{"formula": "amorphous SiO2 with 4.1 OH per nm²", "case": "etch step (*O)2SiF2 + HCl(g) + NH3(g) → (*O)SiClF2 + *OH + NH3(g) (HCl breaking the Si-O back bond, with NH3 as the proton's relay; once the site has reacted with 1 HF), at the Si that starts bonded to F at 1.57, F at 1.58, O at 1.60 and O at 1.61 Å, whose 1.61 Å bond breaks, 1.45 nm² cell", "xc": "r2SCAN+rVV10", "remark": "one patch of a glass that a learned potential made; one site of one small amorphous model; the saddle covers only a later part of the step; the surface is metastable, as it has a lower form; so low a frequency is only rough", "TS imaginary frequency (lower bound) [1/cm]": 58}
{"formula": "Si(100)-(2×1), with one OH and one H on each dimer, and every OH on the same side of the row", "case": "etch step (*Si)2(*SiH)Si(OH) + H2O(g) + H2O(g) → (*Si)2Si(OH)2 + *SiH2 + H2O(g) (H2O breaking the Si-Si dimer bond, with a second H2O as the proton's relay), 1.18 nm² cell", "xc": "r2SCAN+rVV10", "lower bound on the magnitude of the transition-state imaginary frequency [1/cm]": 129}
{"formula": "hydrogen-passivated Si₀.₅Ge₀.₅(100)-2×1 surface with a single H bonded to every dimer atom", "case": "etch step (*Ge)2(*GeH)Si(OH) + H2O(g) + H2O(g) → (*Ge)2Si(OH)2 + *GeH2 + H2O(g) (H2O breaking the Si-Ge dimer bond, with a second H2O as the proton's relay), reacting Si: initial d(Si-O) = 1.66 Å, d(Si-Ge) = 2.39, 2.39, 2.46 Å, 2.46 Å bond broken, 1.22 nm² supercell", "xc": "r2SCAN+rVV10", "remark": "one random arrangement of the alloy; so low a frequency is only rough", "TS imaginary frequency (lower bound) [1/cm]": 123}